Within DFT (PBEsol), ScMgPd6 (P4/mmm) is found to have an average DOS within approximately ±0.2 eV of the Fermi level of 0.948 states/eV per atom, a modulus of rigidity (Hill average) of 58.52 GPa, a Young's modulus (Voigt–Reuss–Hill average) of 156.3 GPa, a c11 of 203.7 GPa, a c12 of 135.5 GPa and a c13 of 137.2 GPa.
Within MS-PBEl, YIrP (P-62m) is found to have an average DOS within approximately ±0.2 eV of the Fermi level of 0.440 states/eV per atom.
SnSiP2 (I-42d) was studied in SCAN+rVV10, where its average DOS within approximately ±0.2 eV of the Fermi level equals 0.113 states/eV per atom.
TaRh2 (Cmmm) was studied in GAM, where its average DOS within approximately ±0.2 eV of the Fermi level equals 0.527 states/eV per atom.
Ti2AgB2 (Cmmm) was studied in rev-vdW-DF2, where its average DOS within approximately ±0.2 eV of the Fermi level equals 0.522 states/eV per atom.
Zr3SnH (Pm-3m) was studied in PBEsol+SOC, where its average DOS within approximately ±0.2 eV of the Fermi level equals 1.129 states/eV per atom.
Ti3Ir2NiAl3 (P-62m) was studied in DFT-LDA, where its average DOS within approximately ±0.2 eV of the Fermi level equals 0.398 states/eV per atom.
Within HSE06+D3(BJ), HfSeTe (P3m1) (ε_[11-20] = +1.2%, uniaxial) is found to have an average DOS within approximately ±0.2 eV of the Fermi level of 0.144 states/eV per atom, a strain-induced change in total energy of 0.881 meV/atom and an applied uniaxial stress (σ > 0 for tension) of 1.082 GPa.
B20 PtAl (P2_13) (ε_[111] = +3.6%, uniaxial) was studied in DFT-LDA, where its average DOS within approximately ±0.2 eV of the Fermi level equals 0.216 states/eV per atom.
Within DFT (PBEsol), Ru2Al3 (I4/mmm) (-3% biaxial strain parallel to (110)) is found to have an average DOS within approximately ±0.2 eV of the Fermi level of 0.255 states/eV per atom, a strain-induced change in total energy of 32.70 meV/atom and an average in-plane stress (σ_xx + σ_yy)/2 (tensile > 0) of -13.96 GPa.
Within r²SCAN+SOC, TiNbNi2Zn2 (P-3m1) (pressurized to 20 GPa) (remark: doubtful) is found to have an average DOS within approximately ±0.2 eV of the Fermi level of 0.354 states/eV per atom.
Within DFT (r2SCAN), FeNiF6 (R-3) (remark: doubtful: the run may have ended in a false, metastable or unconverged electronic or spin state) is found to have an average DOS within approximately ±0.2 eV of the Fermi level of 0.492 states/eV per atom, a spin polarization around the Fermi energy of 100 % and a max. atomic spin moment m_s of 3.805 μ_B.
Within BLYP, LaAgSb2 (P4/nmm) is found to have an average DOS within approximately ±0.2 eV of the Fermi level of 0.272 states/eV per atom.
TiTaNb (P3m1) was studied in hybrid DFT (HSE06), where its average DOS within approximately ±0.2 eV of the Fermi level equals 1.125 states/eV per atom and its mean carrier speed at the Fermi energy equals 3.403 10⁵ m/s.
Bi3Sb2Te (P-3m1) was studied in DFT-LDA, where its average DOS within approximately ±0.2 eV of the Fermi level equals 0.598 states/eV per atom.
CoInSi (P2_1/m) (+3% biaxial strain parallel to (010)) was studied in r²SCAN+rVV10, where its average DOS within approximately ±0.2 eV of the Fermi level equals 0.511 states/eV per atom, its strain-induced change in total energy equals 17.73 meV/atom and its average in-plane stress (σ_xx + σ_yy)/2 (tensile > 0) equals 5.811 GPa.
NbMn4Pb (F-43m) was studied in HSE12s, where its average DOS within approximately ±0.2 eV of the Fermi level equals 0.475 states/eV per atom, its spin polarization around the Fermi energy equals -6.14 %, its modulus of rigidity (Hill average) equals 30.31 GPa, its Young's modulus (Voigt–Reuss–Hill average) equals 77.76 GPa, its c11 equals 85.47 GPa and its c12 equals 46.72 GPa.
WTi3N4 (Cmm2) was studied in hybrid DFT (HSE06), where its average DOS within approximately ±0.2 eV of the Fermi level equals 0.118 states/eV per atom.
MgNiO2 (I4_1/amd) (+1% biaxial strain parallel to (001)) was studied in DFT-LDA (remark: not the ground state), where its average DOS within approximately ±0.2 eV of the Fermi level equals 0.482 states/eV per atom, its spin polarization around the Fermi energy equals 16.62 % and its max. atomic spin moment m_s equals 0.757 μ_B.
Within DFT (r2SCAN), Zr4AsC2S (P-6m2) is found to have an average DOS within approximately ±0.2 eV of the Fermi level of 0.382 states/eV per atom.
Within rSCAN, Nb2Al3 (P4/m) (same cell size and shape as Zr2Al3) is found to have an average DOS within approximately ±0.2 eV of the Fermi level of 0.532 states/eV per atom.
Within MS1, CaRuIrSi2 (I-4m2) is found to have an average DOS within approximately ±0.2 eV of the Fermi level of 0.480 states/eV per atom.
BaPd2Sn2 (C2/m) (uniaxial [100] strain of +2.4%, laterally clamped) was studied in optB88-vdW, where its average DOS within approximately ±0.2 eV of the Fermi level equals 0.542 states/eV per atom.
Measurements on unstrained MnPt3 (Cu3Au type, Pm-3m) find an ordered moment of 3.6 μB (for Mn, 77 K, neutron diffraction and magnetization). L12 MnPt3 (Pm-3m) (-1% biaxial strain in the (111) plane) was studied in LDA (VWN), where its average DOS within approximately ±0.2 eV of the Fermi level equals 0.877 states/eV per atom, its mean carrier speed at the Fermi energy equals 3.808 10⁵ m/s, its spin polarization around the Fermi energy equals 32.14 % and its max. atomic spin moment m_s equals 3.674 μ_B.
ReWS2Se2 (Cm) was studied in hybrid DFT (HSE06), where its average DOS within approximately ±0.2 eV of the Fermi level equals 0.310 states/eV per atom.
Within BEEF-vdW, 1T-niobium ditelluride (P-3m1) (ε_[1-100] = -1.5%, uniaxial) is found to have an average DOS within approximately ±0.2 eV of the Fermi level of 0.716 states/eV per atom, a mean carrier speed at the Fermi energy of 4.070 10⁵ m/s, a strain-induced change in total energy of 1.706 meV/atom and an applied uniaxial stress (σ > 0 for tension) of -1.233 GPa.
Zr2Co2Cu (Immm) was studied in DFT-LDA, where its average DOS within approximately ±0.2 eV of the Fermi level equals 0.926 states/eV per atom.
CoSn2 (cobalt distannide) (Fm-3m) (-1% biaxial strain parallel to (001)) was studied in DFT (r2SCAN), where its average DOS within approximately ±0.2 eV of the Fermi level equals 0.543 states/eV per atom, its mean carrier speed at the Fermi energy equals 5.995 10⁵ m/s, its strain-induced change in total energy equals 2.363 meV/atom and its average in-plane stress (σ_xx + σ_yy)/2 (tensile > 0) equals -1.990 GPa.
Ga5Sn (Cmmm) was studied in DFT (r2SCAN), where its average DOS within approximately ±0.2 eV of the Fermi level equals 0.415 states/eV per atom.
CaYGe2 (Amm2) (same cell size and shape as CaYSi2) was studied in DFT-LDA, where its average DOS within approximately ±0.2 eV of the Fermi level equals 0.548 states/eV per atom and its mean carrier speed at the Fermi energy equals 3.655 10⁵ m/s.
BaInAl (I4/mmm) was studied in hybrid DFT (HSE06), where its average DOS within approximately ±0.2 eV of the Fermi level equals 0.424 states/eV per atom, its modulus of rigidity (Hill average) equals 18.87 GPa, its Young's modulus (Voigt–Reuss–Hill average) equals 45.53 GPa, its c11 equals 47.16 GPa, its c12 equals 24.40 GPa and its c13 equals 11.50 GPa.
Within DFT (r2SCAN), Co4PtNi (P6/mmm) (at 12 GPa) is found to have an average DOS within approximately ±0.2 eV of the Fermi level of 0.747 states/eV per atom, a spin polarization around the Fermi energy of -66.37 % and a max. atomic spin moment m_s of 2.049 μ_B.